DFT results

Crystal & Case & Functional & Remark & Result \\
\hline
Ga$_2$O$_3$ in the amorphous phase & O atom (of a hydroxyl; neighbours Ga at 1.84 Å (which has 4 O), Ga at 1.87 Å (5 O); H at 1.006 Å; 1.01 Å from the defect) at interstitial H (charge +1; as a hydroxyl; nearest metals Ga at 2.3 Å, Ga at 2.4 Å, Ga at 2.4 Å, Ga at 2.8 Å and Ga at 3.0 Å), broadening width 1 eV, energies corrected to reproduce the experimental peak in ZnO & r2SCAN with a full core hole & such values missed their lab check; a learned potential made the glass & oxygen K-edge XAS onset (0.25 Mb cross-section threshold) 534.29 eV; E$_{centroid}$ (O K-edge XAS, 528–548 eV) 540.04 eV; energy of the 1st of 2 peaks in the oxygen K-edge X-ray absorption spectrum 537.5 eV; energy of the 2nd of 2 maxima in the oxygen K-edge X-ray absorption spectrum 540.3 eV \\
an isolated pair of neutral Xe and Lu atoms & lowest electronic state found, spin-unrestricted & scalar-relativistic MP2 & unlike r2SCAN's & net unpaired electron count at an internuclear distance of 0.4 Å 3; net unpaired electron count at an internuclear distance of 1.5 Å 1 \\
TS(MoO$_2$I$_2$ + H$_2$ → MoH(O)(OH)I$_2$, gas-phase addition) & on the singlet potential energy surface & ωB97X-D3(BJ) & - & scissile H–H bond length 1.07 Å; Mayer bond order of the scissile H–H bond 0.32; interatomic distance R(Mo-H) of the incipient bond 1.82 Å; MBO of the forming Mo–H bond 0.60; interatomic distance R(H-O) of the incipient bond 1.26 Å; MBO of the forming H–O bond 0.39 \\
tBuNH2 adsorbed on α-cristobalite SiO2(101) with 2.4 OSiMe3 and 2.4 OH per nm² & adsorbed as the whole molecule, 0.61 per square nanometre & r2SCAN+rVV10 & distant slab atoms move, so it may depend on the cell's size; one of several forms of this termination & sum of the net atomic Bader charges over the adsorbate 0.08 e; vacuum-level change caused by the adsorbate -0.19 eV \\